{"formula": "Cu", "sg": "Fm3̄m", "case": "substitutional-interstitial Co-C pair (Co on the Cu site), 108-site supercell, pair separation 4.03 Å, 1 common host neighbor, C coordinated by 6 Cu", "xc": "PBEsol on rescaled r²SCAN geometries", "remark": "not checked against measurements", "binding energy (positive for attraction) [eV]": 0.027}
{"formula": "Ru", "sg": "P6₃/mmc", "case": "interstitial hydrogen atom paired with a substitutional sulfur atom on the ruthenium site, 96-site cell, 3.71 Å separation, no common host neighbours, H with 6 Ru neighbours", "xc": "RPBE on rescaled r²SCAN geometries", "remark": "not checked against measurements", "binding energy (positive for attraction) [eV]": 0.045}
{"formula": "NiSi", "sg": "Pnma", "case": "Ge_Si–O_Ni pair with O off-center, MnP-type, 96-site supercell, pair separation 4.56 Å, lattice-site separation 3.48 Å, no common host neighbors, O coordinated by 3 Si", "xc": "DFT (r2SCAN)", "remark": "not checked against measurements; may include binding to the vacancy beside O", "binding energy (positive for attraction) [eV]": -0.021}
{"formula": "Mo", "sg": "Im3̄m", "case": "pair of carbon and nitrogen interstitials, supercell, N_sites = 108", "xc": "DFT (r2SCAN)", "remark": "not checked against measurements; the interaction reaches far, so further shells and periodic images may matter", "binding energy Eb in the most energetically favorable arrangement identified (positive values indicate attraction) [eV]": 0.374}